First-principles data

Cd4SSeTe2 (#6), external pressure of 1.5 GPa
functional: RPBE
hole mass (harmonic mean over directions): 0.191 m_e

monoclinic Cd<sub>4</sub>SSe<sub>2</sub>Te (Cm), -3% [010] uniaxial strain
functional: PBE
remark: doubtful: the gap is so narrow that the bands may be inverted
hole mass (harmonic mean over directions): 0.129 m_e